According to r²SCAN+rVV10, monoclinic SrSb$_2$S$_4$ (#9) has an average QTAIM atomic volume of Sr of 19.0 Å³, an average QTAIM atomic volume of Sb of 22.0 Å³ and an average QTAIM atomic volume of S of 28.9 Å³.